First-principles data

## LuCu₂Si₂ (I4/mmm)
r²SCAN results
ρ(300 K): 10.0 micro-ohm cm

## Cs4Rb2(O2)3 (Immm)
r²SCAN results
ΔEf: -1.13 eV/atom

## ScPd₅H₄ (C2)
r²SCAN results
calculated density: 8.93 g/cm3
energy above the convex hull of competing phases: 40 meV/atom
cohesive energy Ec: 3.75 eV/atom
density of states at the Fermi level: 0.20 per eV per atom

## Pd₃Cd₄Ga (I4/mcm)
PBEsol, at 300 K with vibrations results
PBEsol volume at room temperature including vibrational effects: 17.63 Å3/atom

## HgI₄ (C222)
r2SCAN+rVV10 results
intermediate principal plasma energy normalized to the largest: 0.53

## CaAl2TaN4 (P-3m1)
r2SCAN+rVV10 results
net magnetization: 0.00 Bohr magnetons per atom

## HoBiCd2O6 (R3)
a switching path (energies and Berry phases in r2SCAN) results
intrinsic coercive electric field Ec: 17.5 MV/cm

## alpha-PtO₂ (P3̄m1)
r2SCAN+D4 results
net magnetization: 0.00 Bohr magnetons per atom

## Be₂PdS₃ (P4₂/mmc), temperature: 300, bands: hse06, carriers: holes, doping: 19
phonons at Γ and the response to a field (r2SCAN) results
ε_static as supplied to AMSET: 8.9
ħω_po: 52 meV

## skutterudite Sn₃Ir₂Te₃ (R3̄)
HSE06 results
calculated minimum direct band gap: 1.14 eV
calculated Eg^SOC: 1.14 eV

## LiGe₂SbTe₄ (Cmmm)
r2SCAN+rVV10 results
ΔEf: -0.26 eV/atom

## Ti2NbMo2 (I4/mmm)
r²SCAN results
calculated density: 7.67 g/cm3
energy above the convex hull of competing phases: 75 meV/atom
cohesive energy Ec: 5.44 eV/atom
density of states at the Fermi level: 1.26 per eV per atom